{"compound": "Cu2 Ge1 Ni1 S4", "space_group": "Fmm2", "method": "r2SCAN", "formation energy per atom [eV per atom]": -0.43}
{"compound": "Ga1 N5 Sc2 Zn1 Zr1", "space_group": "P3m1", "method": "r2SCAN", "calculated lowest direct bandgap [eV]": 2.24}